Task: estimate the r²SCAN+rVV10 result for the etch step (*O)Si(OH)3 + H2O(g) + H2O(g) → *OH + H2O(g) + Si(OH)4(g) (H2O breaking the last Si-O back bond, with a second H2O as the proton's relay; once the site has reacted with 1 H2O) on amorphous SiO2 surface with an OH density of 4.1 nm⁻² (initial Si site coordination: 4 O at 1.61/1.62/1.63/1.64 Å, A_cell = 1.45 nm²) (remark: one patch of a glass that a learned potential made; one site of one small amorphous model; the surface is metastable, as it has a lower form).
Answer: lower limit of the imaginary vibrational frequency at the transition state 264 cm^-1

Q: What does r²SCAN+rVV10 give for the reaction GeH3(g) + H* → GeH4(g) (abstraction by a radical) at a surface Si atom on Si(001)-2×1 with H termination (simulation box cross-sectional area: 2.36 nm2) (remark: so low a frequency is only rough)?
A: The lower limit of the transition-state imaginary vibrational frequency is 131 cm^-1.